| formula | case | functional | remark | total minus initial-state Al 2p BE shift, both measured from the mean line inside the amorphous Al2O3 with the defect absent [eV] |
|---|---|---|---|---|
| amorphous SiO2 with an amorphous Al2O3 overlayer | Al atom (bonded to 1 H at 1.56 Å and 3 O at 1.72 to 1.83 Å; bonded to the added H; 0.5 Å into the amorphous SiO2 from the interface) at interstitial H (charge -1; 1.4 Å into the amorphous SiO2 from the interface) in a stack | PBEsol ΔSCF on HSE06 geometries | atoms' shifts narrowly missed their lab check; one small model of the interface; the frozen core made Al's shifts 12% off in test molecules; includes this model's interface dipole | 0.11 |